Calculated properties

Formula, System, Functional, Remark, "Highest temperature of the ALD window, scanned from 50 to 400 °C [°C]"
"thermal ALD of Ru on Ru(0001) from Ru3(CO)12, then O2, then H2", "doses: 10 Pa for 2 s then 100 Pa for 10 s then 100 Pa for 10 s, with 5 s purges", a mean-field microkinetic model on rev-vdW-DF2 (worse than guessing on published processes), "this model missed its lab check; the model has no sink for the precursor's carbon, so any that stays limits growth; no sign that the precursor is stable; rests on which adsorbates are assumed to crowd each other; the film may be impure", 75
"thermal Rh ALD on Rh(111) with (ethylcyclopentadienyl)(1,5-cyclooctadiene)rhodium(I) as the precursor and N2H4 as the co-reactant", "doses: 10 Pa for 2 s then 100 Pa for 10 s, with 5 s purges, cod: 1,5-cyclooctadiene", a mean-field microkinetic model on r2SCAN+rVV10//rev-vdW-DF2 (worse than guessing on published processes), "this model missed its lab check; the model has no sink for the precursor's carbon, so any that stays limits growth; no sign that the precursor is stable; the slab's lower magnetic state isn't used", 400
"thermal atomic layer deposition of iridium on Ir(111) from sequential pulses of (MeCp)Ir(cod), O2 and NH3", "doses: 10 Pa for 2 s then 100 Pa for 10 s then 100 Pa for 10 s, with 5 s purges, cod: 1,5-cyclooctadiene", a mean-field microkinetic model on rev-vdW-DF2 (worse than guessing on published processes), "this model missed its lab check; the model has no sink for the precursor's carbon, so any that stays limits growth; no sign that the precursor is stable; rests on which adsorbates are assumed to crowd each other; the precursor may go on decomposing, so the real window may end far lower; the film may be impure; near this end, the outcome rests on a by-product's vapour pressure, which is very unsure; near this end, etching may be this functional's error", 350
Mo growth on Mo(321) by thermal ALD with Mo(C5H5)(CO)2(NO) as the precursor and O3 followed by H2 as co-reactants, "doses: 10 Pa for 2 s then 100 Pa for 10 s then 100 Pa for 10 s, with 5 s purges", a mean-field microkinetic model on optB88-vdW//rev-vdW-DF2 (worse than guessing on published processes), "this model missed its lab check; every site acts as a step edge in the model; the model has no sink for the precursor's carbon, so any that stays limits growth; no sign that the precursor is stable; saturation is unsure, as dense layers rebuild the surface", 400